Simulation summary

Q: What does vdW-DF-cx give for the (010) surface of MgCd4Se5 (Cm) (4.3 Å film)?
A: The ionization potential is 5.93 eV.

Task: estimate the SOGGA result for the (10-10) surface of Ba2NiF6 (P-3m1) (9.9 Å film).
Answer: ionization potential 3.57 eV